With DFT-LDA, we obtain for wurtzite Al0.75Sc0.25N alloyed with Ca and Hf at 4.17% and 4.17% of the cation sites, respectively (zero stress, single Al32Sc12Hf2Ca2N48 SQS, lowest-energy unconstrained switching path found, 48 f.u. reversed) (remark: not checked against measurements) a ferroelectric switching barrier of 59.0 meV per formula unit. Calculations on the reaction Al(acac)* → Al* + acac* on Al/Cu-terminated η2-CuAl(001) (axes b < c < a) (acac: acetylacetonate) with RPBE//rev-vdW-DF2 (remark: this method puts whole depositions too far uphill) yield a ΔE_rxn (species adsorbed separately) of -0.03 eV. With HSE06-D3//r²SCAN+rVV10, we obtain for BCl3 on clean InAs(110) (not dissociated, surface concentration 0.64E14 cm-2) (remark: the same calculation in r2SCAN+rVV10 missed its lab check) an adsorption energy E_ads (negative = exothermic) of -1.29 eV. With r²SCAN+rVV10, we obtain for the band of the symmetric C-H stretch of CH3 bonded to Si (3 modes per cell) at the reacting site after the step SiMe3(NMe2) → SiMe3* + NMe2* on clean β-Ga2O3(010) surface (supercell cross-section 1.4 nm²) (remark: such values missed their lab check in r2SCAN+rVV10; the product may have lower forms) an intensity-weighted average harmonic wavenumber of 2969 1/cm, a Morse-estimated fundamental ν01 of 2839 1/cm and an ω_harm (D in place of H) of 2140 1/cm. With r²SCAN, we obtain for Lu on Hf's site next to Nb on Hf's site in monoclinic HfO2 (P21/c) (in its lowest form at each charge) (remark: the supercell may bias an open shell's anisotropy; not checked against measurements) a P_min (q = -1, EF at VBM), lowest principal value of the elastic dipole tensor Pij (P > 0 for expansion) of 2.5 eV, an elastic dipole P_mid (intermediate eigenvalue, positive for outward expansion of the crystal), charge -1, EF = VBM of 3.8 eV and a P_max(q = -1, EF = E_VBM), largest eigenvalue of the elastic dipole tensor (positive = expansion) of 7.9 eV. Calculations on the reaction Si-Si + CH3OH → Si-OCH3 + H-Si of one molecule with one Si-Si bond in hydrogenated amorphous silicon, with 10% H (modelled as H12Si108) (at one 2.36 Å bond picked as typical, with the attacked Si bonded to 4 Si, and the leaving Si to 4 Si at angles of 88°, 102° and 111° to the bond) with r²SCAN+rVV10 (remark: a learned potential made the glass; some cells of the glass have a lower form) yield a ZPVE contribution to the reactant-complex energy (w.r.t. the infinitely separated molecule and glass) of 0.05 eV and a zero-point energy correction to the reaction energy (relative to the free gas and the empty glass) of 0.01 eV. With ωB97M-V//r²SCAN+rVV10, we obtain for the reaction Sn* + 4 F* + 4 HCOOH(g) → Sn vacancy + Sn(HCOO)4(g) + 4 HF(g) at a top Sn atom (originally bonded to 6 F) on (001)-oriented SnF4 surface (1.65 nm^2 surface supercell) (remark: r2SCAN+rVV10 missed its lab check on which materials etch) an overall reaction energy per atom removed of 3.89 eV. Calculations on EtSH adsorbed on Si(111), with one OH on each top Si atom (coverage 0.87 per nm², intact) with r²SCAN+rVV10 (remark: not checked against measurements; an idealized termination) yield an adsorption energy E_ads (negative = exothermic) of -0.56 eV.